DFT results

Crystal; Case; Method; Remark; Result
H/Si(110) (1 ML, one H on each top Si); "surface Si atom (bonded to 2 Si, and to 2 Cl of the adsorbate; 1.2 Å above the adsorbate-free surface's top heavy atom) beside reacted Cl2 (split into 2 × Cl (on Si)), adsorbed at an areal density of 0.80/nm²"; r²SCAN on r²SCAN+rVV10 geometries; other products may be lower; "Bader charge of Si (ground state) 1.28 e; Bader charge of Si (with the core hole, counting its charge) 0.38 e"
hydroxyl-covered hexagonal La2O3(0001) bearing 10.0 OH groups per square nanometer; "Si atom (in Cl5Si2; bonded to 2 Cl and Si, and to O of the surface) of the adsorbed product of the step O-H* + Si2Cl6 → O-Si(SiCl3)Cl2* + HCl (SiCl3 = trichlorosilyl), adsorbed at an areal density of 0.83/nm²"; r²SCAN on r²SCAN+rVV10 geometries; "one of several forms of this termination; the surface is metastable, as it has a lower form; the product may have lower forms; a little less sure, as it converged slowly"; "Bader charge of Si (with the core hole, counting its charge) 1.62 e; adsorbate's gain of Bader electrons with the core hole (which overstates the charge transfer) 0.32"